First-principles data

## gaseous SnMeBr2, name: dibromo(methyl)tin
ωB97M-V//ωB97X-D3(BJ) results
E(cation, optimized) − E(cation, neutral geometry): -0.95 eV
energy of the optimised anion relative to the vertically formed anion: -0.69 eV

## alpha-As2Se3, point defect Al_As, site 4e (3 × Se, mean bond length 2.42 Å)
r2SCAN+rVV10 with HSE06 band edges results
remark: a charge may not be stable; a lower state may be missing
(0/2−) CTL above the VBM: 1.81 eV
(0/2−) CTL below the CBM: 0.18 eV